DFT results

| crystal | symmetry | system | functional | result |
|---|---|---|---|---|
| SbO2F | Cc | - | rVV10 | lowest optical phonon at the zone centre (negative if imaginary) 151.8 cm⁻¹ |
| La-Ag-Zn compound La4Ag3Zn | P4/mmm, no. 123 | at a pressure of 8 GPa | DFT (PBEsol) | lowest optical phonon at the zone centre (negative if imaginary) 45.36 cm⁻¹ |
| vanadium oxide (VO2) | P63/mmc, no. 194 | - | r2SCAN+D3(BJ) | lowest optical phonon at the zone centre (negative if imaginary) 35.19 cm⁻¹ |
| potassium vanadium oxide (K3VO4) | I-42m, no. 121 | - | LDA+U | lowest optical phonon at the zone centre (negative if imaginary) 63.88 cm⁻¹; mean electronic relative permittivity 2.710; long-wavelength refractive index (mean over directions) 1.646; birefringence (extraordinary less ordinary index) 0.002 |